{"compound": "Σ3 [11̄0] (778̄)_1/(1̄1̄4)_2 asymmetric tilt boundary in a bcc Ta bicrystal", "method": "DFT (PBEsol)", "remark": "the same calculation in r2SCAN missed its lab check", "GBE (grain boundary energy) [J/m^2]": 0.560}
{"compound": "Si0.5Ge0.5(100)-(2×1), with one H on each dimer atom", "system": "reaction Si-H* + ZrCl4 → Si-ZrCl3* + HCl (ligand exchange on a hydrogen-ended surface), 1.22 nm² cell", "method": "transition-state theory on ωB97M-V//r2SCAN+rVV10", "remark": "not checked against measurements; one random arrangement of the alloy; the products lie above the transition state", "lg(k/s⁻¹), adsorbed state → TS, at 300 °C": -2.2, "lg(k/s⁻¹), adsorbed state → TS, at 400 °C": 0.1}
{"compound": "molybdenum", "space_group": "Im3̄m", "system": "freestanding (100) thin film (t = 3.94 nm), 25-layer slab", "method": "RPBE on rescaled r2SCAN geometries", "remark": "not checked against measurements", "per-atom excess energy E_exc vs. bulk (0 K) [eV atom⁻¹]": 0.152, "effective surface energy γ_eff at 0 K (excess energy per nominal area) [J/m^2]": 3.03}
{"compound": "aqueous oxidation of the Si-P bond of SiH2(OH)-PH2 (a cluster model of phosphorus-doped silicon) by H2O2", "system": "3 extra explicit H2O, [etchant] = 1 M, multistep oxidation pathway", "method": "r2SCAN-D4/SMD//B3LYP-D4", "remark": "this method missed its lab check", "Gibbs free energy of the reactant complex relative to the separated reactants at 25 °C [kJ/mol]": 19.8, "G(first intermediate, adduct) − G(separated reactants) at 25 °C [kJ/mol]": 60.9, "free energy of the hydrogen-transfer transition state TS2 with respect to the isolated reactants at 25 °C [kJ/mol]": 69.3, "relative Gibbs energy of the adduct INT2 (25 °C, separated reactants as zero) [kJ/mol]": 42.1, "Gibbs energy of the third transition state relative to the separated reactants (P-O forms, Si-P breaks, O-O breaks and 2 H transfers, 25 °C) [kJ/mol]": 52.8, "relative Gibbs energy of the post-reaction complex (25 °C, separated reactants as zero) [kJ/mol]": -404.2}